Simulation summary

| formula | symmetry | system | functional | calculated band gap [eV] |
|---|---|---|---|---|
| BaPt2Se3 | P41212 | on the lattice of BaPt2S3 | DFT (LDA) | 0.90 |